Calculated properties

With r2SCAN, we obtain for tetragonal Cu$_2$InAlSe$_4$ (space group #121) a √⟨u²⟩ per Cartesian component for Cu at 298 K of 0.136 Å, a √⟨u²⟩ per Cartesian component for In at 298 K of 0.108 Å, a √⟨u²⟩ per Cartesian component for Al at 298 K of 0.099 Å and a √⟨u²⟩ per Cartesian component for Se at 298 K of 0.101 Å.